DFT results

1. zirconium tungsten sulfide (ZrWS5) (P1): r2SCAN+rVV10 formation enthalpy -1.19 eV atom⁻¹
2. lanthanum copper oxide (LaCu3O6) (R-3m): r2SCAN formation enthalpy -1.33 eV atom⁻¹
3. lithium yttrium vanadium oxide (LiYVO4) (Cmcm): r2SCAN magnetic moment 0.00 μ_B/atom
4. manganese carbide (Mn4C) (Pm-3m): r2SCAN shear modulus 94 GPa, Young's modulus 215 GPa
5. NiFe2O4 (C2/m), transition: Néel: r2SCAN+U fit to orders MFA antiferromagnetic transition temperature T_N by energy-mapping analysis 919 K, Curie-Weiss temperature from energy mapping -897 K, spin-wave bandwidth (total-energy mapping method) 132 meV, magnon velocity from energy mapping 26.8 km/s
6. Zr7Mn2Ru2AlO2 (Imm2): r2SCAN largest local moment 3.45 μB, saturation magnetization 0.00 T, unsigned degree of spin polarisation at EF 0.00 %, energy of the lowest non-ferromagnetic order relative to the ferromagnetic state -62 meV per magnetic atom
7. AsHg4InSe4 (R3m), start: HSE06: G₀W₀@HSE06 with spin-orbit coupling G0W0 class margin 0.04 eV, signed inversion gap at the G0W0 level (negative when bands are inverted) -0.27 eV, lasting inversion energy from one-shot GW -0.04 eV
8. vanadium rhenium germanide (V8ReGe) (P2/m): PBEsol atomic volume 13.2 Å³/atom
9. intermetallic CaAlSn5 (P-3m1): r2SCAN formation enthalpy -0.21 eV atom⁻¹
10. hafnium tin oxide (Hf2SnO6) (P-3m1): r2SCAN+rVV10 atomic volume 12.2 Å³/atom
11. Ti4B2N (P21/m): r2SCAN magnetic moment 0.00 μ_B/atom
12. Co2In2Si3 (P-3m1), no spin: r2SCAN theoretical density 6.39 g cm⁻³, cohesive energy (E_coh) 4.28 eV atom⁻¹, D(EF) 0.321 per eV per atom
13. barium zinc molybdenum oxide (Ba2ZnMoO6) (R-3m): r2SCAN computed electronic band gap 2.64 eV
14. BrGdI (P63mc): r2SCAN+rVV10 shear modulus 13 GPa, Young's modulus 33 GPa
15. RbBaAs (F-43m): r2SCAN magnetic moment 0.00 μ_B/atom
16. aluminum titanium tantalum oxide (AlTiTaO6) (Pnc2): r2SCAN magnetic moment 0.00 μ_B/atom